compound	space group	system	theory	CBM depth below vacuum [eV]
rhombohedral ordered Ga0.2Al0.8As	R3m, no. 160	(11-20) face, 6.1 Å thin film	DFT-LDA	5.0